r2SCAN+rVV10 predicts that calcite-type InBO3 (space group R-3c) has a ΔE_f of -2.3 eV/atom.

r2SCAN+rVV10 gives BaLaCuSe3 (space group Pnma) a ΔE_f of -1.9 eV/atom.

r²SCAN gives tetragonal MoHf₅Si₄ (space group P4/m) a ΔE_f of -0.8 eV/atom.

HSE06+D3 predicts that monoclinic Sn₂BaBr₆ (space group P2₁/c) has a ΔE_f of -1.4 eV/atom.

r²SCAN gives orthorhombic KP₃O₈ (space group Pnma) a ΔE_f of -2.2 eV/atom.

r²SCAN gives Fe2CoSn (space group F-43m) a ΔE_f of 0.1 eV/atom.

B3LYP gives tetragonal Al₈Ag₁₆LuB₇S₃₂ (space group I4̄) a ΔE_f of -0.7 eV/atom.

GGA-PBEsol predicts that rhombohedral Nb₃ZrC₄ (space group R3̄m) has a ΔE_f of -0.7 eV/atom.

r²SCAN predicts that orthorhombic Ni₂Co (space group Immm) has a ΔE_f of 0.0 eV/atom.

r²SCAN predicts that tetragonal Zn₄Ir (space group I4/m) has a ΔE_f of -0.2 eV/atom.

r2SCAN+rVV10 gives ε-FeSi (space group P213) a ΔE_f of -0.3 eV/atom. In the lab, it shows a formation enthalpy of -19 kcal/mol (298 K).

r²SCAN predicts that monoclinic Pd₈As₂Te (space group C2/m) has a ΔE_f of -0.3 eV/atom.

r2SCANh gives rhombohedral Ca₇GeTa₁₂O₃₈ (space group R3) a ΔE_f of -3.1 eV/atom.

r²SCAN predicts that β-AuTi₃ (NM calculation) has a ΔE_f of -0.4 eV/atom.

r2SCAN+rVV10 gives SrLa2WO7 (space group P21/c) a ΔE_f of -3.2 eV/atom.

r2SCANh gives trigonal Sc₁₇Cu₁₈BiO₃₆ (space group P3̄m1) a ΔE_f of -2.5 eV/atom.

r²SCAN predicts that orthorhombic SnFe₃ (space group Pmmn) has a ΔE_f of 0.1 eV/atom.

r²SCAN predicts that orthorhombic Be₂ZnS₃ (space group Fdd2) has a ΔE_f of -1.1 eV/atom.

r²SCAN predicts that orthorhombic Y₂SiS (space group Cmcm) has a ΔE_f of -1.6 eV/atom.

r²SCAN gives rhombohedral Sc₂GeS (space group R3̄m) a ΔE_f of -1.5 eV/atom.

HSE gives hexagonal Y2O2S (space group P-3m1) a ΔE_f of -3.4 eV/atom.

r²SCAN gives cubic VMg₆O₈ (space group Fm3̄m) a ΔE_f of -2.9 eV/atom.

r²SCAN gives hexagonal PdMg₃ (space group P6₃cm) a ΔE_f of -0.4 eV/atom.

r2SCAN+rVV10 predicts that orthorhombic Ni₃La₂ (space group Cmce) has a ΔE_f of -0.3 eV/atom.